Crystal	Space group	System	Functional	Remark	Specific surface energy [J m⁻²]	experiment
Mn3NiGe3	Pnma	(110) slab	DFT-r2SCAN	-	1.13	-
CsThCuPo3	Pnma	(201) slab	r2SCAN+rVV10	-	0.31	-
TmZrGa4	C2/m	(10-1) slab	DFT-r2SCAN	-	1.40	-
Co6Pt2Si	Cmcm	(010) slab	DFT-r2SCAN	-	1.94	-
Cu15TaNb4S20	P-42m	(100) slab	DFT-r2SCAN	-	0.57	-
MgGeSb2	I-42d	(213) surface	r2SCAN+rVV10	may be polar	0.70	-
A15 Mo3Ge	-	(111) slab	DFT-r2SCAN	-	2.76	-
Cr2VBO6	P21/c	(110) surface	DFT-r2SCAN	-	1.77	-
dihafnium sulfide (Hf2S)	P63/mmc	(10-12) slab	r2SCAN+rVV10	-	1.87	-
Zr3TaN4	R-3m	(01-15) slab	DFT-r2SCAN	-	1.71	-
In	I4/mmm	(100) surface	DFT-r2SCAN	-	0.38	In (I4/mmm): mean surface energy 0.674 J/m² (high temperature, near melting point)
Ta2GeC	P63/mmc	(0001) slab	DFT-r2SCAN	-	2.27	-
Ba6Zn2Ta3WO18	I4/mmm	(114) slab	DFT-r2SCAN	-	1.07	-
Na7O2(PO4)	P213	(100) slab	DFT-PBEsol	-	0.49	-
Rb2VSe3	C2/m	(010) slab	DFT-r2SCAN	-	0.18	-
La3NBr3	I4132	(310) surface	r2SCAN+rVV10	-	0.63	-
Li2ZnSe2	Pmm2	(010) slab	r2SCAN+rVV10	may be polar	0.53	-
RbLiCuAlSnS5	P2221	(210) surface	DFT-r2SCAN	-	0.50	-
Si2O3Te	P21	(011) surface	r2SCAN+rVV10	-	1.18	-
Zr2W3Re	P4332	(111) surface	DFT-r2SCAN	-	3.25	-
CsAgZrS3	Cmcm	(131) slab	r2SCAN+rVV10	-	0.52	-
HgCdO2	R-3m	(11-20) slab	DFT-r2SCAN	-	0.58	-
C49 zirconium disilicide	-	(061) slab	DFT-r2SCAN	-	1.51	-
Nb3VWReB4	Pm	(210) surface	DFT-r2SCAN	-	3.17	-